| Formula | Space group | System | Functional | Remark | Result | measured |
|---|---|---|---|---|---|---|
| GaAlP<sub>2</sub> | R3m, #160 | -0.75% equibiaxial strain in (0001) | r2SCAN+D3(BJ) | - | strain energy 1.603 meV per atom; mean in-plane normal stress in the tension-positive convention -1.610 GPa | - |
| In<sub>4</sub>PAsSb<sub>2</sub> | P3m1, #156 | - | r2SCAN | - | theoretical E<sub>gap</sub> 0.00 eV | - |
| CsRbKIrBr<sub>6</sub> | F-43m, #216 | - | r2SCAN | - | E<sub>f</sub> -1.47 eV/atom | - |
| Li<sub>2</sub>InAlSe<sub>2</sub>S<sub>2</sub> | C2, #5 | - | HSE06 | - | E<sub>f</sub> -1.18 eV/atom | - |
| Zr2CoSi2 | C2/m | +0.8% uniaxial strain along [010] | HISS | - | DOS near E<sub>F</sub> (about ±0.2 eV) 0.404 states/eV per atom; strain energy 0.728 meV per atom; uniaxial stress (tension positive) 1.976 GPa | - |
| SnPbGe<sub>2</sub>Te<sub>6</sub> | P312, #149 | +0.5% equibiaxial strain in (0001) | LDA | without LO-TO splitting | highest phonon wavenumber at q = 0 (without LO–TO splitting) 270 cm^-1 | - |
| ZrNi2Si2 | I4/mmm | at 10 GPa | PBEsol+DMFT | - | largest paramagnetic-state d-shell local moment at long times 0.053 μB; max. instantaneous d moment 0.958 μB; ratio of the quasiparticle effective mass to the band mass 1.134 | - |
| TiHfCN | Pmm2, #25 | - | r2SCAN | - | atomic volume 11.4 Å³/atom | - |
| InGa2SbAs2 | Cm | - | r2SCAN | - | E<sub>f</sub> -0.35 eV/atom | - |
| germanium(IV) oxide | I4/m, #87 | - | LDA | - | theoretical lowest direct bandgap 3.104 eV | GeO2 (rutile, P42/mnm): band gap 4.68 eV |
| barium yttrium oxide | Fd-3m, #227 | - | PBEsol | - | average high-frequency dielectric constant 3.986; polarization-averaged long-wavelength refractive index 1.996; birefringence (n<sub>e</sub> − n<sub>o</sub>) 0.000 | - |
| CuNbGe | I4/mmm, #139 | - | PBEsol | doubtful | ħω_p (directional average) 3.114 eV; free-carrier plasma energy in the ab plane 3.271 eV; ω<sub>p</sub> ∥ c 2.774 eV; product of resistivity and electron mean free path along the c direction 35.37 10⁻¹⁶ Ω m² | - |